Computed values

GeSiCSn (Pmm2) was studied in r²SCAN, where its electronic DOS in a window of about ±0.2 eV centered on the Fermi energy equals 0.242 states/eV per atom and its average v_F equals 8.864 10⁵ m/s.

Within PET-MAD-S 1.6 (machine-learned potential), Na2AgBiSb2 (P-4m2) (remark: doubtful: it relaxed to a cell whose proportions differ from the given one's by over 8%) is found to have a VRH shear modulus G of 4.30 GPa, a Hill-averaged Young's modulus of 12.17 GPa, an elastic stiffness c11 of 27.59 GPa, an elastic stiffness c12 of 18.41 GPa, an elastic stiffness c13 of 27.03 GPa and an elastic stiffness c33 of 38.91 GPa.

Within DFT-LDA, Sr2CoWO6 (I4/m) is found to have a calculated band gap of 0.00 eV.

ordered WS₀.₅Se₁.₅ (P6̄m2) (P6̄m2 configuration, 20% heteroatomic pairs) was studied in vdW-DF-C09 (remark: doubtful: it includes the strain energy of another functional's geometry), where its formation energy per atom equals -0.67 eV per atom.